DFT results

Calculations on Ga4CdAs4Se (R3m) with M08-SO yield a computed minimum vertical band gap of 2.651 eV.
With DD-RSH-CAM, we obtain for Al2MgO4 (Imma) a computed minimum vertical band gap of 8.869 eV.
With HSE03, we obtain for In3Ru (P42/mnm) (ε_biax = -1% in the (110) plane) a computed minimum vertical band gap of 0.877 eV.
Calculations on AlS (P63/mmc) with sX-LDA yield a computed minimum vertical band gap of 2.745 eV.